PET-OMat-S (machine-learned potential) gives CrN$_3$Nb$_2$ (space group I4/mmm) a shear modulus (Hill average) of 110.3 GPa, a Young's modulus (Hill average) of 291.2 GPa, an elastic constant C11 of 422.8 GPa, an elastic constant C12 of 268.2 GPa, an elastic constant C13 of 145.1 GPa and an elastic constant C33 of 473.2 GPa.
r2SCAN+SOC gives TaW4Cr4 (space group I4/mmm) (+1% biaxial strain in the (001) plane) a density of states within about 0.2 eV of the Fermi level of 0.494 states/eV per atom.
PBEsol+SOC predicts that Se$_{10}$Sn$_3$V$_2$ (space group P$\bar{3}$m1) (under an applied pressure of 8 GPa) has a calculated band gap of 0.00 eV.
r²SCAN gives Er1 In5 Rh1 (space group #123) a calculated band gap of 0.00 eV.
r²SCAN gives Nb$_3$O$_{10}$V (space group P1) ((001) plane strained biaxially by +0.8%) a calculated band gap of 2.35 eV.
DD-RSH-CAM gives Mg$_4$NiO$_5$ (space group C2/m) (uud state) a net moment of 0.07 μB per atom.
r2SCAN+D3(BJ) gives HfS$_8$Sn$_2$V (space group P3m1) (ferromagnetically ordered) a net moment of 0.08 μB per atom.
r²SCAN gives Al$_2$B$_4$Nb (space group Immm) a density of 4.707 g/cm³, a mean distance to the nearest neighbour of 2.000 Å, a lattice constant a of 3.053 Å, a lattice constant b of 3.450 Å, a lattice constant c of 12.73 Å and a mean distance from the Al site to its 7 nearest neighbours of 2.307 Å.